Simulation summary

r²SCAN gives Th4CmO10 (I4/mmm) a hole effective mass in the ab plane of 1.3 m₀ and a hole eff. mass (c direction) of 39 m₀. r2SCAN+rVV10 predicts that Pa2SnS6 (C2/c) has a hole effective mass at 16° from the a axis of 0.64 m₀, a mh at 16° to the (001) plane normal of 2.6 m₀ and a hole effective mass along b of 5.9 m₀. r2SCAN+rVV10 gives C6H5N2Cl (P-1) a mh* at 14° from [1−1−1] of 4.5 m₀, a mh* at 20° from [11−1] of 20 m₀ and a mh* at 12° from [1−11] of 25 m₀. r²SCAN predicts that hafnium(IV) fluoride (HfF4) (P21/c) has a mh at 16° to the (001) plane normal of 6.5 m₀, a hole effective mass along b of 17 m₀ and a hole effective mass at 16° from the a axis of 26 m₀. r2SCAN+U gives titanium(IV) sulfite (Ti(SO3)2) (P21/c) a mh* at 6° from [10−1] of 0.85 m₀, a hole effective mass along b of 2.1 m₀ and a mh* at 16° from [101] of 4.6 m₀. r2SCAN+U gives CoV5O12 (P1) a mh* at 8° from [011] of 1.8 m₀, a hole effective mass along [01−1] of 2.4 m₀ and a hole mass 8° off the bc-plane normal of 10 m₀. r2SCAN+rVV10 predicts that AgCuIn2Te2Se2 (C2) has a hole effective mass at 2° from the a axis of 0.43 m₀, a hole effective mass along b of 0.71 m₀ and a mh at 2° to the (001) plane normal of 1.3 m₀. r²SCAN predicts that Li3MnPtO6 (C2) has a hole mass 2° off the bc-plane normal of 5.9 m₀, a valence-band hole effective mass at an angle of 2° to c of 15 m₀ and a hole effective mass along b of 20 m₀. r²SCAN predicts that YbCd4O(BO3)3 (Cm) has a hole effective mass perpendicular to the ab plane of 3.1 m₀, a hole effective mass along b of 7.2 m₀ and an effective mass of holes in the a direction of 13 m₀. r2SCAN+U gives BaMn(SO4)2 (R-3) a hole effective mass in the ab plane of 3.2 m₀ and a hole eff. mass (c direction) of 26 m₀. r2SCAN+rVV10 predicts that Na3Li3HgBr8 (R-3m) has a hole effective mass in the ab plane of 1.7 m₀ and a hole eff. mass (c direction) of 2.8 m₀. r2SCAN+rVV10 predicts that C8H16N2O4 (P21/c) has a hole effective mass along b of 23 m₀, a hole mass 33° off the bc-plane normal of 31 m₀ and a mh* at 14° from [10−1] of 47 m₀. r²SCAN predicts that CuGaSeS (I212121) has a hole eff. mass (c direction) of 0.64 m₀, an effective mass of holes in the a direction of 0.85 m₀ and a hole effective mass along b of 0.96 m₀. r2SCAN+U gives Hg5CrO6 (C2/c) a mh* at 21° from [101] of 1.2 m₀, a mh* at 8° from [10−1] of 2.2 m₀ and a hole effective mass along b of 2.2 m₀. r2SCAN+rVV10 gives BiAsTe3 (P21/m) a hole effective mass along b of 0.39 m₀, a hole mass 2° off the bc-plane normal of 0.40 m₀ and a valence-band hole effective mass at an angle of 2° to c of 2.2 m₀. r²SCAN gives LaPuCd2Sb2O2 (P4mm) a hole effective mass in the ab plane of 0.33 m₀ and a hole eff. mass (c direction) of 2.2 m₀.